1. surface reaction cyclo[C(CHCH2)CHCHCHCH](ads) → cyclo[C(CHCH)CHCHCHCH](ads) + H(ads) on Rh(211): rev-vdW-DF2 transition-state C–H bond length for the bond being broken 1.64 angstrom, magnitude of the TS imaginary frequency with the slab atoms held fixed 796 1/cm, total net Bader charge of the adsorbed species in the TS geometry -0.35 e, ΔE_ZPE‡ for the forward reaction -0.17 eV
2. elementary step CH2C(C)C(C)CHO* + * → CH2C(C)C(C)CO* + H* on Ru(0001): rev-vdW-DF2 transition-state C–H bond length for the bond being broken 1.56 angstrom, magnitude of the TS imaginary frequency with the slab atoms held fixed 733 1/cm, total net Bader charge of the adsorbed species in the TS geometry -1.44 e, ΔE_ZPE‡ for the forward reaction -0.17 eV
3. the reaction CH2N* → HCN* + H* on Cu(111): rev-vdW-DF2 transition-state C–H bond length for the bond being broken 1.58 angstrom, magnitude of the TS imaginary frequency with the slab atoms held fixed 682 1/cm, total net Bader charge of the adsorbed species in the TS geometry -0.46 e, ΔE_ZPE‡ for the forward reaction -0.21 eV
4. elementary step CH3NHCH* + * → CH3NHC* + H* on Mo(110): rev-vdW-DF2 transition-state C–H bond length for the bond being broken 1.61 angstrom, magnitude of the TS imaginary frequency with the slab atoms held fixed 868 1/cm, total net Bader charge of the adsorbed species in the TS geometry -0.85 e, ΔE_ZPE‡ for the forward reaction -0.12 eV
5. reaction Ir(MeCp)(chd)* + O* → Ir(cyclo[C(CH2)CHCHCHCH])(chd)* + OH* on Ir(111) precovered with 7.4 O per nm², 1.61 nm² cell, chd: 1,3-cyclohexadiene: rev-vdW-DF2 transition-state C–H bond length for the bond being broken 1.39 angstrom, TS H···O distance (bond formation) 1.21 angstrom, magnitude of the TS imaginary frequency with the slab atoms held fixed 1270 1/cm, total net Bader charge of the adsorbed species in the TS geometry 0.03 e, ΔE_ZPE‡ for the forward reaction -0.14 eV
6. the reaction NiCp(NO)* → Ni(cyclo[CCHCHCHCH])(NO)* + H* on Al/Ni-terminated NiAl(110): rev-vdW-DF2 transition-state C–H bond length for the bond being broken 1.69 angstrom, magnitude of the TS imaginary frequency with the slab atoms held fixed 972 1/cm, total net Bader charge of the adsorbed species in the TS geometry -2.09 e, ΔE_ZPE‡ for the forward reaction -0.21 eV
7. step from cyclo[C(CHCH2)CHCHCHCH]* and O* (initial state) to cyclo[C(CHCH)CHCHCHCH]* and OH* (final state) on the Ni(111) facet: rev-vdW-DF2 transition-state C–H bond length for the bond being broken 1.44 angstrom, TS H···O distance (bond formation) 1.27 angstrom, magnitude of the TS imaginary frequency with the slab atoms held fixed 1561 1/cm, total net Bader charge of the adsorbed species in the TS geometry -1.31 e, ΔE_ZPE‡ for the forward reaction -0.15 eV
8. the reaction Ir(Me-amd)(CO)2* → Ir(CH3NC(CH2)NCH3)(CO)2* + H* on Si-terminated IrSi(011) (axes b < a < c), Me-amd: N,N'-dimethylacetamidinate: rev-vdW-DF2 transition-state C–H bond length for the bond being broken 1.70 angstrom, magnitude of the TS imaginary frequency with the slab atoms held fixed 759 1/cm, total net Bader charge of the adsorbed species in the TS geometry -1.60 e, ΔE_ZPE‡ for the forward reaction -0.16 eV
9. the reaction CH3C(CH2)NCHC* → CH3C(CH)NCHC* + H* on Si-terminated CoSi2(111): rev-vdW-DF2 transition-state C–H bond length for the bond being broken 1.67 angstrom, magnitude of the TS imaginary frequency with the slab atoms held fixed 536 1/cm, total net Bader charge of the adsorbed species in the TS geometry -2.17 e, ΔE_ZPE‡ for the forward reaction -0.11 eV
10. elementary step CH2* + O* → CH* + OH* on W(110): rev-vdW-DF2 transition-state C–H bond length for the bond being broken 1.59 angstrom, TS H···O distance (bond formation) 1.24 angstrom, magnitude of the TS imaginary frequency with the slab atoms held fixed 1444 1/cm, total net Bader charge of the adsorbed species in the TS geometry -1.76 e, ΔE_ZPE‡ for the forward reaction -0.10 eV
11. the reaction CHCCHCCF2* → CCCHCCF2* + H* on Al-terminated θ-CuAl2(001): rev-vdW-DF2 transition-state C–H bond length for the bond being broken 2.00 angstrom, magnitude of the TS imaginary frequency with the slab atoms held fixed 628 1/cm, total net Bader charge of the adsorbed species in the TS geometry -4.17 e, ΔE_ZPE‡ for the forward reaction -0.21 eV
12. the reaction CH3N(C)CHCN(CH)CH3* → CH3N(C)CHCN(C)CH3* + H* on Co(0001): rev-vdW-DF2 transition-state C–H bond length for the bond being broken 1.59 angstrom, magnitude of the TS imaginary frequency with the slab atoms held fixed 724 1/cm, total net Bader charge of the adsorbed species in the TS geometry -0.96 e, ΔE_ZPE‡ for the forward reaction -0.13 eV
13. reaction TiCpCl3* → Ti(cyclo[CCHCHCHCH])Cl3* + H* on Si-terminated C54-TiSi2(111) precovered with 8.8 Cl per nm², 1.36 nm² cell: rev-vdW-DF2 (remark: the barrier may be too high, as the path starts above the reactants' lowest state; the surface itself rearranges; counts from the reactant's rearranged layer; the top may be too high, as its layer is in a higher form than the reactant's; the search may have missed a lower arrangement of the layer; may include a further rebuilding of the surface) transition-state C–H bond length for the bond being broken 1.63 angstrom, magnitude of the TS imaginary frequency with the slab atoms held fixed 900 1/cm, total net Bader charge of the adsorbed species in the TS geometry -0.67 e, ΔE_ZPE‡ for the forward reaction -0.19 eV
14. reaction Sc(Cp)* → Sc(cyclo[CCHCHCHCH])* + H* on Al/Sc-terminated Al3Sc(111) precovered with 13.8 Al per nm², 1.16 nm² cell: rev-vdW-DF2 transition-state C–H bond length for the bond being broken 1.59 angstrom, magnitude of the TS imaginary frequency with the slab atoms held fixed 1266 1/cm, total net Bader charge of the adsorbed species in the TS geometry -0.18 e, ΔE_ZPE‡ for the forward reaction -0.23 eV